First-principles data

According to r2SCAN+rVV10, a (11-20)-oriented COS surface (R3m) has a valence band maximum below the vacuum level of 7.36 eV. At the r2SCAN+rVV10 level, a (0001)-oriented NdAgS2 surface (R-3m) (remark: 4f levels left out) shows a valence band maximum below the vacuum level of 5.35 eV. According to r²SCAN, a (201)-oriented Mg2NiO4 surface (Cmmm) (spin polarization neglected) has a valence band maximum below the vacuum level of 5.99 eV. At the r²SCAN level, the (100) surface of Ba4Sm2Cu5TaO14 (P4/mbm) (remark: 4f levels left out) shows a valence band maximum below the vacuum level of 4.92 eV. At the r2SCAN+rVV10 level, a (010)-oriented wurtz-stannite Ag2CdGeS4 surface shows a valence band maximum below the vacuum level of 5.72 eV. At the r²SCAN level, the (100) surface of Mn2SiO4 (Pnma) shows a valence band maximum below the vacuum level of 4.16 eV. At the r²SCAN level, a (100)-oriented LiMg4GaF12 surface (I41md) shows a valence band maximum below the vacuum level of 8.31 eV. According to r²SCAN, the (001) surface of Y2O2Te (I4/mmm) has a valence band maximum below the vacuum level of 6.16 eV. According to r2SCAN+rVV10, the (001) surface of Cd6ZnSb2Te4 (P21/c) has a valence band maximum below the vacuum level of 4.75 eV. At the r²SCAN level, a (001)-oriented AgBi2TaTe2O10 surface (P-1) shows a valence band maximum below the vacuum level of 5.05 eV. At the r2SCAN+rVV10 level, a (001)-oriented Ba2HfO4 surface (I4/mmm) shows a valence band maximum below the vacuum level of 3.89 eV. According to r2SCAN+rVV10, a (102)-oriented MgIn2SnAs4 surface (I-42m) has a valence band maximum below the vacuum level of 5.18 eV. At the GGA-PBEsol level, the (100) surface of MgSiO3 (C2/m) shows a valence band maximum below the vacuum level of 7.74 eV. At the r²SCAN level, the (100) surface of CaB2O4 (I-4) shows a valence band maximum below the vacuum level of 6.96 eV. At the r²SCAN level, a (10-11)-oriented K3Cu3As2S6 surface (R32) shows a valence band maximum below the vacuum level of 4.94 eV. At the r²SCAN level, a (100)-oriented Ruddlesden-Popper Sr3Hf2O7 surface (Cmc21) shows a valence band maximum below the vacuum level of 4.33 eV.